- Ba$_2$Y$_2$O$_5$ (No. 12), uniaxially strained by -3% along [100]: HSE06 calculated min. direct gap 4.395 eV
- β-InSe (No. 194): r2SCAN+D4 atomic volume 29.9 Å³ per atom
- Ti$_3$Ag (No. 223), biaxial ε$_∥$ = -3%, (001) plane: r2SCAN lowest optical-branch frequency at the BZ center (negative for an imaginary mode) 119.2 cm-1
- B2Co2Tb (No. 139): r2SCAN (remark: not the ground state) net magnetic moment μ 1.23 μB per atom
- Ti$_2$CO (No. 141): HISS atomic volume 9.8 Å³ per atom
- Cs$_2$PbF$_6$ (No. 164), pressure: 3 GPa: LDA calculated min. direct gap 3.917 eV
- FePd$_2$Cu (No. 123): EAM (force field) bulk modulus K 165 GPa
- Mg$_2$PtAuGa (No. 15): HSE06 atomic volume 18.2 Å³ per atom
- La$_2$NiGa (No. 38), at the lattice parameters of La$_2$PtGa: OFR2 electronic DOS in a window of about ±0.2 eV centered on the Fermi energy 1.242 states/eV per atom, avg. Fermi velocity v$_F$ 1.909 10⁵ m/s
- LiVPtZn (No. 216): revM11 calculated min. direct gap 4.905 eV
- CsRbCd$_2$P$_2$ (No. 99), biaxial ε$_∥$ = +1.6%, (001) plane: r2SCAN calculated min. direct gap 0.758 eV
- HfZrSnS$_6$ (No. 8), biaxial ε$_∥$ = +2%, (001) plane: GLLB-SC calculated min. direct gap 1.934 eV
- Sc$_3$Hf$_2$ZrP$_6$ (No. 12): LDA (remark: doubtful: it includes the strain energy of another functional's geometry) energy of mixing ΔE$_{mix}$ (reference states: ScHfP$_2$ and ScZrP$_2$, both in space group R-3m) 0.056 meV per atom
- ScNbO4 (Pnc2): HSE06 formation energy from the elements -3.22 eV atom⁻¹
- Fe3Pt2Ni (P4/mmm): HSE06 (remark: doubtful: the cells may be in different spin or electronic states, so their differences needn't come from the stated change) atomic volume 13.5 Å³ per atom
- Cd$_6$HfO$_8$ (No. 225): GW (G0W0 from r2SCAN) calculated bandgap energy 1.29 eV
- ordered AgSi$_{0.5}$Sn$_{0.5}$ (No. 123): MACE-MPA-0 (machine-learned potential) atomic volume 19.5 Å³ per atom
- RbMgH$_2$F (No. 123): HSE06 mass per unit volume 3.155 g/cm3, average nearest-neighbor distance 2.218 Å, unit-cell edge length a 4.101 Å, lattice constant c 4.093 Å, mean Mg-site bond distance (CN = 6) 2.049 Å
- LaGd$_2$Al$_3$Te$_6$ (No. 1): TPSSh net magnetic moment μ 1.17 μB per atom
- La$_5$TiAl$_2$C$_2$ (No. 139): PBEsol calculated bandgap energy 0.00 eV
- YLuH4 (P4/mmm), 1 + 1 superlattice: r2SCAN+D3(BJ)-ATM (ρλ)_c 14.98 10⁻¹⁶ Ω m²
- PtPdNi4 (F-43m), on the lattice of MnPdNi4: r2SCAN lowest optical-branch frequency at the BZ center (negative for an imaginary mode) 13.34 cm-1
- defect chalcopyrite ZnIn$_2$Te$_4$: PBEsol bulk modulus K 29 GPa
- Nb$_3$TiC$_4$ (No. 65): MACE-MPA-0 (machine-learned potential) (remark: without LO-TO splitting) highest-frequency Γ mode without LO–TO splitting 709 cm-1